Computed values

According to DFT-r2SCAN, wurtzite AlN with Ca on 12.5% of the cation sites and compensating vacancies on 4.17% of the N sites (stress-free, one quasi-random Al42Ca6N46 cell) (remark: the same calculation in r2SCAN+rVV10 missed its lab check) has an electromechanical coupling coefficient k_t² of 8.9 %. At the scalar-relativistic ωB97M-V level, an isolated pair of neutral Ga and Rh atoms (lowest electronic state found, classical scattering by the repulsive part of the potential, by centre-of-mass energy) (remark: not checked against measurements) shows a diffusion cross section at 100 eV of 4.26 Å², a diffusion cross section at 300 eV of 2.71 Å², a diffusion cross section at 1000 eV of 1.47 Å² and a diffusion cross section at 3000 eV of 0.798 Å². At the DFT-HSE06 level, an oxygen–vacancy defect pair (O_N–Vac_B) in c-BN (minimum-energy configuration at every charge state) (remark: not checked against measurements) shows an ε(0/-1) − E_VBM at ΔV/V = -1.5% (hydrostatic) of 2.266 eV, an ε(0/-1) − E_VBM at ΔV/V = +1.5% (hydrostatic) of 2.231 eV, a (0/-1) transition level above the valence band maximum under +2% biaxial (001) in-plane strain, for the lowest-energy orientation of 1.977 eV, a defect level E(0/-1) − Ev in the most stable orientation, uniaxially stressed along [110] to -1% strain of 2.186 eV and a defect level E(0/-1) − Ev in the most stable orientation, uniaxially stressed along [110] to +1% strain of 2.186 eV. According to r2SCAN on r2SCAN+rVV10 geometries, an F atom (in BF2; bonded to B; one of 2 alike) of reacted BF3 (split into BF2 (on Si) and F (on Si)) on Si(100)-p(2×2) (clean, buckled dimers) (surface coverage 0.85 nm⁻²) (remark: other products may be lower) has a Bader charge on F in the ground state of -0.83 e, a Bader charge of F with the core hole (hole charge included) of -0.02 e and a core-hole-induced increase in the adsorbate's Bader electron count (overestimates CT) of 0.40.